DFT results

HSE06 with spin-orbit coupling gives Se<sub>8</sub>S (C2, No. 5) a difference between the direct and fundamental band gaps (HSE06+SOC) of 0.20 eV and a SOC-induced band gap narrowing (HSE06) of 0.02 eV.